Computed values

[PBEsol] SnSi₉ (space group No. 44): VRH shear modulus G = 54.96 GPa, Hill-averaged Young's modulus = 135.9 GPa, polycrystalline Poisson's ratio ν (Hill average) = 0.236, empirical-model Hv = 8.299 GPa, polycrystalline P-wave velocity = 7.401 km/s, speed of sound (shear waves, polycrystal) = 4.350 km/s
[r2SCAN] TiNiGe half-Heusler: VRH shear modulus G = 94.09 GPa, Hill-averaged Young's modulus = 236.0 GPa, single-crystal elastic constant C11 = 268.1 GPa, single-crystal elastic constant C12 = 106.0 GPa, single-crystal elastic constant C44 = 104.0 GPa, maximum zone-centre phonon frequency ω_max of the modelled cell = 301.4 cm-1
[PET-MAD-S 1.6 (machine-learned potential)] BaPdInGa (space group R3m): VRH shear modulus G = 21.33 GPa, Hill-averaged Young's modulus = 56.40 GPa, single-crystal elastic constant C11 = 92.85 GPa, single-crystal elastic constant C12 = 50.16 GPa, single-crystal elastic constant C13 = 34.79 GPa, single-crystal elastic constant C33 = 64.90 GPa
[PET-OMat-S+D3(BJ) (machine-learned potential)] K₂ThI₆ (space group No. 162): VRH shear modulus G = 3.26 GPa, Hill-averaged Young's modulus = 8.59 GPa, single-crystal elastic constant C11 = 14.55 GPa, single-crystal elastic constant C12 = 5.93 GPa, single-crystal elastic constant C13 = 3.98 GPa, single-crystal elastic constant C33 = 13.49 GPa
[MACE-MPA-0 (machine-learned potential)] Rh₂Zn₄GeSi (space group No. 187): VRH shear modulus G = 43.41 GPa, Hill-averaged Young's modulus = 117.2 GPa, single-crystal elastic constant C11 = 215.5 GPa, single-crystal elastic constant C12 = 149.8 GPa, single-crystal elastic constant C13 = 70.15 GPa, single-crystal elastic constant C33 = 185.6 GPa
[PBEsol] Al₄As₃Sb (space group No. 25): VRH shear modulus G = 36.16 GPa, Hill-averaged Young's modulus = 91.85 GPa, polycrystalline Poisson's ratio ν (Hill average) = 0.270, empirical-model Hv = 5.460 GPa, polycrystalline P-wave velocity = 5.449 km/s
[LDA] InB₃N₄ (space group No. 215): VRH shear modulus G = 160.6 GPa, Hill-averaged Young's modulus = 407.6 GPa, single-crystal elastic constant C11 = 483.3 GPa, single-crystal elastic constant C12 = 200.5 GPa, single-crystal elastic constant C44 = 174.8 GPa
[PBEsol] Hg₂Zn₅S₅Te₂ (space group No. 160): VRH shear modulus G = 23.24 GPa, Hill-averaged Young's modulus = 61.92 GPa, single-crystal elastic constant C11 = 91.53 GPa, single-crystal elastic constant C12 = 47.49 GPa, single-crystal elastic constant C13 = 40.51 GPa, single-crystal elastic constant C33 = 114.2 GPa
[PBEsol] NaBaAs (space group No. 194): VRH shear modulus G = 7.22 GPa, Hill-averaged Young's modulus = 20.16 GPa, single-crystal elastic constant C11 = 44.97 GPa, single-crystal elastic constant C12 = 44.36 GPa, single-crystal elastic constant C13 = 9.81 GPa, single-crystal elastic constant C33 = 72.19 GPa
[PET-OMat-S (machine-learned potential)] Zr₃V₃Au₂ (space group No. 155): VRH shear modulus G = 54.03 GPa, Hill-averaged Young's modulus = 141.4 GPa, maximum zone-centre phonon frequency ω_max of the modelled cell = 269.7 cm-1, energy relative to the composition-weighted average of V₃Au and Zr₃Au in their Pm-3n forms = 65.61 meV/atom, polycrystalline Poisson's ratio ν (Hill average) = 0.309, polycrystalline P-wave velocity = 4.544 km/s
[MACE-MPA-0 (machine-learned potential)] MgZn₅S₂Te₄ (space group No. 156): VRH shear modulus G = 18.18 GPa, Hill-averaged Young's modulus = 47.94 GPa, single-crystal elastic constant C11 = 69.96 GPa, single-crystal elastic constant C12 = 31.64 GPa, single-crystal elastic constant C13 = 25.44 GPa, single-crystal elastic constant C33 = 92.56 GPa
[PET-OMat-S (machine-learned potential)] Mn2GaC (space group C2/m): VRH shear modulus G = 58.00 GPa, Hill-averaged Young's modulus = 153.9 GPa, polycrystalline Poisson's ratio ν (Hill average) = 0.327, polycrystalline P-wave velocity = 5.652 km/s, speed of sound (shear waves, polycrystal) = 2.865 km/s, Debye temperature ΘD from the average sound velocity = 426.6 K
[PET-OMat-S (machine-learned potential)] CsLaSeTe (space group No. 160): VRH shear modulus G = 14.92 GPa, Hill-averaged Young's modulus = 37.75 GPa, single-crystal elastic constant C11 = 48.89 GPa, single-crystal elastic constant C12 = 15.65 GPa, single-crystal elastic constant C13 = 16.70 GPa, single-crystal elastic constant C33 = 44.90 GPa
[MACE-MPA-0 (machine-learned potential)] Be₄Te₃O (space group No. 215): VRH shear modulus G = 34.41 GPa, Hill-averaged Young's modulus = 91.44 GPa, maximum zone-centre phonon frequency ω_max of the modelled cell = 541.4 cm-1, energy relative to the composition-weighted average of BeTe and BeO in their F-43m forms = 373.0 meV/atom, polycrystalline Poisson's ratio ν (Hill average) = 0.329, polycrystalline P-wave velocity = 5.117 km/s
[PET-MAD-S 1.6 (machine-learned potential)] TaMoCN (space group No. 164): VRH shear modulus G = 162.6 GPa, Hill-averaged Young's modulus = 406.8 GPa, single-crystal elastic constant C11 = 426.8 GPa, single-crystal elastic constant C12 = 129.7 GPa, single-crystal elastic constant C13 = 221.2 GPa, single-crystal elastic constant C33 = 483.9 GPa
[EAM (force field)] WNi₂ (space group No. 191): VRH shear modulus G = 65.04 GPa, Hill-averaged Young's modulus = 173.5 GPa, single-crystal elastic constant C11 = 269.8 GPa, single-crystal elastic constant C12 = 122.5 GPa, single-crystal elastic constant C13 = 103.8 GPa, single-crystal elastic constant C33 = 377.7 GPa
[MACE-MPA-0 (machine-learned potential)] YMo₂B₆ (space group No. 191): VRH shear modulus G = 165.3 GPa, Hill-averaged Young's modulus = 400.4 GPa, single-crystal elastic constant C11 = 494.7 GPa, single-crystal elastic constant C12 = 78.51 GPa, single-crystal elastic constant C13 = 153.0 GPa, single-crystal elastic constant C33 = 335.3 GPa
[SevenNet-l3i5 (machine-learned potential)] Au3InSb2 (space group I4/mmm): VRH shear modulus G = 10.30 GPa, Hill-averaged Young's modulus = 29.48 GPa, single-crystal elastic constant C11 = 91.91 GPa, single-crystal elastic constant C12 = 79.72 GPa, single-crystal elastic constant C13 = 58.00 GPa, single-crystal elastic constant C33 = 79.55 GPa
[SevenNet-l3i5 (machine-learned potential)] Hg₄MgZnSeTe₅ (space group No. 8): VRH shear modulus G = 12.76 GPa, Hill-averaged Young's modulus = 34.19 GPa, maximum zone-centre phonon frequency ω_max of the modelled cell = 235.5 cm-1, energy relative to the composition-weighted average of Hg₄Zn₂SeTe₅ and Hg₄Mg₂SeTe₅ in their Cm forms = -7.660 meV/atom, polycrystalline Poisson's ratio ν (Hill average) = 0.340, polycrystalline P-wave velocity = 2.845 km/s
[PET-OMAD-S (machine-learned potential)] Sr₂Al₃ (space group No. 43): VRH shear modulus G = 22.00 GPa, Hill-averaged Young's modulus = 54.90 GPa, polycrystalline Poisson's ratio ν (Hill average) = 0.248, polycrystalline P-wave velocity = 4.575 km/s, speed of sound (shear waves, polycrystal) = 2.650 km/s, Debye temperature ΘD from the average sound velocity = 291.3 K
[Stillinger-Weber (force field)] Cd4S3Te (space group Pmn21): VRH shear modulus G = 34.19 GPa, Hill-averaged Young's modulus = 85.20 GPa, maximum zone-centre phonon frequency ω_max of the modelled cell = 374.2 cm-1, polycrystalline Poisson's ratio ν (Hill average) = 0.246, polycrystalline P-wave velocity = 4.419 km/s, speed of sound (shear waves, polycrystal) = 2.565 km/s
[EAM (force field)] MoCo2 (space group Fd-3m): VRH shear modulus G = 70.09 GPa, Hill-averaged Young's modulus = 185.7 GPa, single-crystal elastic constant C11 = 247.9 GPa, single-crystal elastic constant C12 = 140.2 GPa, single-crystal elastic constant C44 = 83.63 GPa, polycrystalline Poisson's ratio ν (Hill average) = 0.324
[PET-OMat-S (machine-learned potential)] Rh5Pb3 (space group Cmmm): VRH shear modulus G = 38.61 GPa, Hill-averaged Young's modulus = 105.9 GPa, polycrystalline Poisson's ratio ν (Hill average) = 0.371, polycrystalline P-wave velocity = 3.760 km/s, speed of sound (shear waves, polycrystal) = 1.703 km/s, Debye temperature ΘD from the average sound velocity = 219.3 K
[SevenNet-0 (machine-learned potential)] BeHgCdSe₃ (space group No. 44): VRH shear modulus G = 15.72 GPa, Hill-averaged Young's modulus = 42.91 GPa, polycrystalline Poisson's ratio ν (Hill average) = 0.365, polycrystalline P-wave velocity = 3.481 km/s, speed of sound (shear waves, polycrystal) = 1.605 km/s, Debye temperature ΘD from the average sound velocity = 183.3 K